Relaxed structures from a DFT study of pyridine adsorbed on Cu(100), with half a layer of Cl in fourfold hollows (c(2×2))

They can include metastable forms and reference structures, such as a clean host or a free molecule. Learned potentials proposed many of the starting structures, and made any amorphous part.

A slab (C5Cl8Cu64H5N), relaxed in r2SCAN+rVV10 with the first 32 atoms held:
83
Lattice="10.07 0 0 0 10.07 0 0 0 28" pbc="T T F"
Cu 1.259 1.259 5
Cu 3.776 1.259 5
Cu 6.294 1.259 5
Cu 8.811 1.259 5
Cu 1.259 3.776 5
Cu 3.776 3.776 5
Cu 6.294 3.776 5
Cu 8.811 3.776 5
Cu 1.259 6.294 5
Cu 3.776 6.294 5
Cu 6.294 6.294 5
Cu 8.811 6.294 5
Cu 1.259 8.811 5
Cu 3.776 8.811 5
Cu 6.294 8.811 5
Cu 8.811 8.811 5
Cu 0 0 6.78
Cu 2.518 0 6.78
Cu 5.035 0 6.78
Cu 7.553 0 6.78
Cu 0 2.518 6.78
Cu 2.518 2.518 6.78
Cu 5.035 2.518 6.78
Cu 7.553 2.518 6.78
Cu 0 5.035 6.78
Cu 2.518 5.035 6.78
Cu 5.035 5.035 6.78
Cu 7.553 5.035 6.78
Cu 0 7.553 6.78
Cu 2.518 7.553 6.78
Cu 5.035 7.553 6.78
Cu 7.553 7.553 6.78
Cu 1.261 1.258 8.583
Cu 3.777 1.259 8.571
Cu 6.293 1.258 8.584
Cu 8.812 1.256 8.567
Cu 1.263 3.776 8.567
Cu 3.777 3.776 8.585
Cu 6.292 3.777 8.567
Cu 8.812 3.776 8.575
Cu 1.26 6.295 8.583
Cu 3.777 6.294 8.57
Cu 6.293 6.295 8.584
Cu 8.812 6.297 8.567
Cu 1.259 8.812 8.57
Cu 3.777 8.812 8.585
Cu 6.294 8.812 8.57
Cu 8.812 8.812 8.586
Cu 0.001 0.001 10.37
Cu 2.518 0.002 10.37
Cu 5.036 0.001 10.369
Cu 7.553 0 10.37
Cu 0.005 2.515 10.357
Cu 2.519 2.518 10.371
Cu 5.035 2.518 10.37
Cu 7.55 2.515 10.357
Cu 0.005 5.039 10.355
Cu 2.52 5.035 10.368
Cu 5.036 5.036 10.369
Cu 7.55 5.039 10.357
Cu 0.001 7.554 10.367
Cu 2.519 7.554 10.367
Cu 5.037 7.553 10.369
Cu 7.553 7.554 10.369
Cl 1.256 1.261 12.02
Cl 6.302 1.264 12.029
Cl 3.78 3.78 12.023
Cl 8.818 3.779 11.964
Cl 1.262 6.3 12.019
Cl 6.299 6.295 12.029
Cl 3.781 8.813 12.024
Cl 8.812 8.81 12.032
C 9.916 4.879 15.043
H 0.715 5.528 14.985
H 8.496 6.493 14.995
N 0.098 3.57 15.098
C 7.553 4.556 15.14
H 6.538 4.937 15.149
C 8.636 5.42 15.054
H 9.342 1.689 15.214
C 9.117 2.752 15.176
C 7.798 3.191 15.205
H 6.986 2.477 15.269

A slab (C5Cl8Cu64H5N), relaxed in r2SCAN+rVV10 with the first 32 atoms held:
83
Lattice="10.07 0 0 0 10.07 0 0 0 28" pbc="T T F"
Cu 1.259 1.259 5
Cu 3.776 1.259 5
Cu 6.294 1.259 5
Cu 8.811 1.259 5
Cu 1.259 3.776 5
Cu 3.776 3.776 5
Cu 6.294 3.776 5
Cu 8.811 3.776 5
Cu 1.259 6.294 5
Cu 3.776 6.294 5
Cu 6.294 6.294 5
Cu 8.811 6.294 5
Cu 1.259 8.811 5
Cu 3.776 8.811 5
Cu 6.294 8.811 5
Cu 8.811 8.811 5
Cu 0 0 6.78
Cu 2.518 0 6.78
Cu 5.035 0 6.78
Cu 7.553 0 6.78
Cu 0 2.518 6.78
Cu 2.518 2.518 6.78
Cu 5.035 2.518 6.78
Cu 7.553 2.518 6.78
Cu 0 5.035 6.78
Cu 2.518 5.035 6.78
Cu 5.035 5.035 6.78
Cu 7.553 5.035 6.78
Cu 0 7.553 6.78
Cu 2.518 7.553 6.78
Cu 5.035 7.553 6.78
Cu 7.553 7.553 6.78
Cu 1.259 1.258 8.585
Cu 3.776 1.258 8.57
Cu 6.294 1.258 8.586
Cu 8.811 1.259 8.57
Cu 1.258 3.776 8.569
Cu 3.776 3.775 8.583
Cu 6.294 3.774 8.567
Cu 8.812 3.776 8.584
Cu 1.259 6.295 8.585
Cu 3.774 6.294 8.567
Cu 6.293 6.295 8.575
Cu 8.814 6.294 8.567
Cu 1.259 8.812 8.57
Cu 3.776 8.812 8.583
Cu 6.294 8.815 8.568
Cu 8.812 8.813 8.585
Cu 0 -0.001 10.369
Cu 5.035 0.001 10.37
Cu 7.553 0.001 10.37
Cu 0 2.517 10.367
Cu 2.517 2.517 10.366
Cu 5.035 2.517 10.368
Cu 7.552 2.517 10.368
Cu 0.001 5.036 10.367
Cu 2.516 5.036 10.366
Cu 5.032 5.032 10.357
Cu 7.555 5.032 10.357
Cu 0.001 7.553 10.369
Cu 2.517 7.553 10.37
Cu 5.032 7.555 10.358
Cu 7.556 7.556 10.357
Cu 2.519 10.069 10.37
Cl 1.257 1.256 12.024
Cl 6.295 1.268 12.03
Cl 3.767 3.776 12.02
Cl 8.817 3.777 12.025
Cl 1.258 6.293 12.028
Cl 6.295 6.29 11.967
Cl 3.781 8.808 12.016
Cl 8.805 8.807 12.028
H 5.133 3.603 14.923
C 5.641 4.556 15.011
H 3.826 5.715 14.982
C 4.911 5.739 15.047
H 7.63 3.732 15.057
C 7.025 4.63 15.086
C 7.617 5.882 15.191
H 8.693 5.992 15.244
N 5.464 6.948 15.155
C 6.796 7.003 15.225
H 7.229 7.996 15.308

A slab (C5Cl8Cu64H5N), relaxed in r2SCAN+rVV10 with the first 32 atoms held:
83
Lattice="10.07 0 0 0 10.07 0 0 0 28" pbc="T T F"
Cu 1.259 1.259 5
Cu 3.776 1.259 5
Cu 6.294 1.259 5
Cu 8.811 1.259 5
Cu 1.259 3.776 5
Cu 3.776 3.776 5
Cu 6.294 3.776 5
Cu 8.811 3.776 5
Cu 1.259 6.294 5
Cu 3.776 6.294 5
Cu 6.294 6.294 5
Cu 8.811 6.294 5
Cu 1.259 8.811 5
Cu 3.776 8.811 5
Cu 6.294 8.811 5
Cu 8.811 8.811 5
Cu 0 0 6.78
Cu 2.518 0 6.78
Cu 5.035 0 6.78
Cu 7.553 0 6.78
Cu 0 2.518 6.78
Cu 2.518 2.518 6.78
Cu 5.035 2.518 6.78
Cu 7.553 2.518 6.78
Cu 0 5.035 6.78
Cu 2.518 5.035 6.78
Cu 5.035 5.035 6.78
Cu 7.553 5.035 6.78
Cu 0 7.553 6.78
Cu 2.518 7.553 6.78
Cu 5.035 7.553 6.78
Cu 7.553 7.553 6.78
Cu 1.258 1.259 8.585
Cu 3.774 1.259 8.567
Cu 6.294 1.259 8.575
Cu 8.815 1.259 8.567
Cu 1.259 3.777 8.569
Cu 3.776 3.777 8.583
Cu 6.294 3.78 8.567
Cu 8.812 3.777 8.584
Cu 1.258 6.295 8.585
Cu 3.777 6.295 8.57
Cu 6.295 6.295 8.586
Cu 8.811 6.295 8.57
Cu 1.259 8.812 8.57
Cu 3.776 8.811 8.585
Cu 6.294 8.809 8.568
Cu 8.813 8.811 8.584
Cu 0.001 0 10.371
Cu 2.517 0.001 10.37
Cu 0.001 2.518 10.368
Cu 2.517 2.518 10.366
Cu 5.032 2.521 10.357
Cu 7.556 2.521 10.357
Cu 0 5.036 10.368
Cu 2.517 5.037 10.366
Cu 5.036 5.037 10.367
Cu 7.553 5.036 10.369
Cu -0.001 7.554 10.369
Cu 2.518 7.554 10.369
Cu 5.035 7.552 10.37
Cu 7.553 7.552 10.37
Cu 5.032 10.068 10.358
Cu 7.556 10.068 10.358
Cl 1.264 1.26 12.024
Cl 6.295 1.264 11.968
Cl 3.768 3.784 12.019
Cl 8.814 3.776 12.019
Cl 1.258 6.299 12.024
Cl 6.293 6.288 12.033
Cl 3.783 8.815 12.029
Cl 8.805 8.816 12.022
H 5.417 4.098 14.877
H 3.662 2.317 15.021
C 7.023 2.679 15.048
C 5.686 3.055 14.987
H 7.805 3.429 14.991
C 4.715 2.065 15.068
C 6.487 0.475 15.245
C 5.124 0.746 15.202
N 7.432 1.414 15.171
H 6.84 9.522 15.341
H 4.404 10.009 15.265

A slab (C5Cl8Cu64H5N), relaxed in r2SCAN+rVV10 with the first 32 atoms held:
83
Lattice="10.07 0 0 0 10.07 0 0 0 28" pbc="T T F"
Cu 1.259 1.259 5
Cu 3.776 1.259 5
Cu 6.294 1.259 5
Cu 8.811 1.259 5
Cu 1.259 3.776 5
Cu 3.776 3.776 5
Cu 6.294 3.776 5
Cu 8.811 3.776 5
Cu 1.259 6.294 5
Cu 3.776 6.294 5
Cu 6.294 6.294 5
Cu 8.811 6.294 5
Cu 1.259 8.811 5
Cu 3.776 8.811 5
Cu 6.294 8.811 5
Cu 8.811 8.811 5
Cu 0 0 6.78
Cu 2.518 0 6.78
Cu 5.035 0 6.78
Cu 7.553 0 6.78
Cu 0 2.518 6.78
Cu 2.518 2.518 6.78
Cu 5.035 2.518 6.78
Cu 7.553 2.518 6.78
Cu 0 5.035 6.78
Cu 2.518 5.035 6.78
Cu 5.035 5.035 6.78
Cu 7.553 5.035 6.78
Cu 0 7.553 6.78
Cu 2.518 7.553 6.78
Cu 5.035 7.553 6.78
Cu 7.553 7.553 6.78
Cu 1.26 1.261 8.583
Cu 3.777 1.259 8.57
Cu 6.293 1.26 8.583
Cu 8.812 1.263 8.567
Cu 1.26 3.777 8.57
Cu 3.777 3.776 8.585
Cu 6.294 3.777 8.571
Cu 8.811 3.776 8.585
Cu 1.26 6.293 8.584
Cu 3.777 6.294 8.57
Cu 6.293 6.293 8.585
Cu 8.812 6.292 8.567
Cu 1.262 8.812 8.567
Cu 3.777 8.812 8.586
Cu 6.291 8.812 8.567
Cu 8.811 8.812 8.575
Cu 0.004 0.005 10.356
Cu 2.519 0 10.368
Cu 5.035 0.001 10.369
Cu 7.549 0.004 10.356
Cu 0 2.519 10.369
Cu 2.518 2.518 10.368
Cu 5.037 2.517 10.37
Cu 7.553 2.518 10.371
Cu 0.001 5.036 10.368
Cu 2.518 5.036 10.368
Cu 5.037 5.036 10.37
Cu 7.553 5.035 10.37
Cu 7.549 7.55 10.357
Cu 0.004 7.55 10.358
Cu 2.519 7.553 10.367
Cu 5.035 7.553 10.369
Cl 1.261 1.26 12.021
Cl 6.297 1.256 12.019
Cl 3.778 3.777 12.024
Cl 8.815 3.783 12.025
Cl 1.266 6.294 12.025
Cl 6.294 6.299 12.029
Cl 3.774 8.812 12.03
Cl 8.813 8.812 11.962
H 0.36 0.62 15.042
H 0.122 6.407 15.035
C 0.43 8.538 15.023
H 1.51 8.489 14.954
C 9.727 7.385 15.067
C 8.347 7.513 15.142
C 9.855 9.769 15.066
N 8.53 9.909 15.137
H 7.702 6.643 15.172
C 7.801 8.792 15.172
H 6.724 8.928 15.223

A slab (C5Cl8Cu64H5N), relaxed in rev-vdW-DF2 with the first 32 atoms held:
83
Lattice="10.204 0 0 0 10.204 0 0 0 28.3724" pbc="T T F"
Cu 1.276 1.276 5.066
Cu 3.826 1.276 5.066
Cu 6.378 1.276 5.066
Cu 8.928 1.276 5.066
Cu 1.276 3.826 5.066
Cu 3.826 3.826 5.066
Cu 6.378 3.826 5.066
Cu 8.928 3.826 5.066
Cu 1.276 6.378 5.066
Cu 3.826 6.378 5.066
Cu 6.378 6.378 5.066
Cu 8.928 6.378 5.066
Cu 1.276 8.928 5.066
Cu 3.826 8.928 5.066
Cu 6.378 8.928 5.066
Cu 8.928 8.928 5.066
Cu 0 0 6.87
Cu 2.551 0 6.87
Cu 5.102 0 6.87
Cu 7.653 0 6.87
Cu 0 2.551 6.87
Cu 2.551 2.551 6.87
Cu 5.102 2.551 6.87
Cu 7.653 2.551 6.87
Cu 0 5.102 6.87
Cu 2.551 5.102 6.87
Cu 5.102 5.102 6.87
Cu 7.653 5.102 6.87
Cu 0 7.653 6.87
Cu 2.551 7.653 6.87
Cu 5.102 7.653 6.87
Cu 7.653 7.653 6.87
Cu 1.276 1.274 8.695
Cu 3.826 1.275 8.68
Cu 6.377 1.274 8.696
Cu 8.929 1.276 8.681
Cu 1.275 3.826 8.68
Cu 3.825 3.825 8.693
Cu 6.378 3.823 8.677
Cu 8.93 3.825 8.695
Cu 1.276 6.378 8.696
Cu 3.823 6.377 8.677
Cu 6.377 6.378 8.683
Cu 8.932 6.377 8.677
Cu 1.275 8.928 8.681
Cu 3.825 8.929 8.692
Cu 6.378 8.932 8.678
Cu 8.93 8.93 8.695
Cu -0.001 -0.001 10.497
Cu 5.102 0 10.497
Cu 7.653 0.001 10.498
Cu 2.549 2.549 10.493
Cu 5.103 2.549 10.494
Cu 7.653 2.55 10.497
Cu 10.203 2.551 10.497
Cu 0.001 5.101 10.498
Cu 2.55 5.102 10.495
Cu 5.098 5.097 10.482
Cu 7.657 5.097 10.482
Cu 0.001 7.653 10.498
Cu 2.55 7.652 10.498
Cu 5.098 7.656 10.484
Cu 7.657 7.657 10.482
Cu 2.551 10.203 10.497
Cl 6.38 6.371 12.101
Cl 1.267 1.275 12.166
Cl 6.379 1.277 12.174
Cl 3.821 3.816 12.163
Cl 8.924 3.829 12.174
Cl 1.277 6.373 12.172
Cl 3.826 8.932 12.151
Cl 8.922 8.921 12.172
H 3.59 5.707 14.919
C 4.641 5.969 15.077
N 4.928 7.278 15.091
H 5.305 3.916 15.213
C 5.599 4.967 15.242
C 6.211 7.623 15.272
H 6.425 8.697 15.27
C 6.928 5.341 15.433
C 7.241 6.699 15.448
H 7.707 4.586 15.558
H 8.269 7.041 15.584

A slab (C5Cl8Cu64H5N), relaxed in vdW-DF2 with the first 32 atoms held:
83
Lattice="10.6168 0 0 0 10.6168 0 0 0 29.5204" pbc="T T F"
Cu 1.327 1.327 5.272
Cu 3.981 1.327 5.272
Cu 6.636 1.327 5.272
Cu 9.289 1.327 5.272
Cu 1.327 3.981 5.272
Cu 3.981 3.981 5.272
Cu 6.636 3.981 5.272
Cu 9.289 3.981 5.272
Cu 1.327 6.636 5.272
Cu 3.981 6.636 5.272
Cu 6.636 6.636 5.272
Cu 9.289 6.636 5.272
Cu 1.327 9.289 5.272
Cu 3.981 9.289 5.272
Cu 6.636 9.289 5.272
Cu 9.289 9.289 5.272
Cu 0 0 7.148
Cu 2.655 0 7.148
Cu 5.308 0 7.148
Cu 7.963 0 7.148
Cu 0 2.655 7.148
Cu 2.655 2.655 7.148
Cu 5.308 2.655 7.148
Cu 7.963 2.655 7.148
Cu 0 5.308 7.148
Cu 2.655 5.308 7.148
Cu 5.308 5.308 7.148
Cu 7.963 5.308 7.148
Cu 0 7.963 7.148
Cu 2.655 7.963 7.148
Cu 5.308 7.963 7.148
Cu 7.963 7.963 7.148
Cu 1.327 1.324 9.047
Cu 3.982 1.326 9.042
Cu 6.631 1.331 9.044
Cu 9.294 1.327 9.043
Cu 1.328 3.978 9.043
Cu 3.975 3.983 9.044
Cu 6.639 3.976 9.038
Cu 9.291 3.977 9.046
Cu 1.324 6.64 9.046
Cu 3.98 6.635 9.037
Cu 6.634 6.635 9.029
Cu 9.296 6.632 9.037
Cu 1.33 9.29 9.041
Cu 3.981 9.291 9.038
Cu 6.638 9.292 9.037
Cu 9.287 9.295 9.043
Cu -0.001 0.002 10.914
Cu 5.315 0.007 10.912
Cu 0.003 2.649 10.911
Cu 5.317 2.642 10.903
Cu 2.659 2.66 10.913
Cu 7.961 2.652 10.916
Cu 0.004 5.312 10.915
Cu 2.663 5.296 10.903
Cu 5.3 5.307 10.894
Cu 7.975 5.295 10.886
Cu 0.011 7.95 10.901
Cu 2.652 7.962 10.911
Cu 5.31 7.964 10.89
Cu 7.972 7.976 10.892
Cu 2.659 10.612 10.907
Cu 7.973 10.605 10.901
Cl 6.688 6.625 12.58
Cl 3.989 9.287 12.622
Cl 6.758 1.228 12.668
Cl 1.367 1.345 12.656
Cl 4.125 3.91 12.672
Cl 9.319 3.98 12.665
Cl 1.45 6.538 12.676
Cl 9.431 9.205 12.671
H 7.466 9.544 15.384
N 5.676 8.508 15.451
H 4.014 7.28 15.553
C 7.016 8.573 15.569
C 5.094 7.313 15.665
C 7.815 7.473 15.901
C 5.806 6.157 16.004
H 8.89 7.583 15.972
C 7.197 6.24 16.125
H 5.284 5.221 16.157
H 7.783 5.365 16.377
